Q: What does Boltzmann equation in r2SCAN give for rhombohedral magnesium orthovanadate [R-3m] (temperature: 300)?
A: The mean lattice thermal conductivity in r2SCAN at 300 K is 9.1 W/(m K), the lattice thermal conductivity in its worst direction at 300 K by the Boltzmann equation in r2SCAN is 8.46 W/(m K), the ratio of the best direction's lattice thermal conductivity to the worst's at 300 K by the Boltzmann equation in r2SCAN is 1.22, the mean width of the phonons, as a share of their frequency, at 300 K by the Boltzmann equation in r2SCAN is 1.50 % and the share of the lattice thermal conductivity that is tunnelling between modes at 300 K by the Boltzmann equation in r2SCAN is 5.38 %.

Q: What does r2SCAN+U give for CoSnTa2O8 [C2/c] (remark: without LO-TO splitting)?
A: The highest zone-center phonon is 831 cm-1.

Q: What does r2SCAN give for a (0 2 1)-oriented surface of orthorhombic MoSnO<sub>4</sub> [Pnna] (remark: perhaps lowered by a distortion)?
A: The surface energy is 0.33 J/m2.

Task: estimate the PBEsol result for TaNb5Ga2 [P-4m2].
Answer: volume 16.8 Å³/atom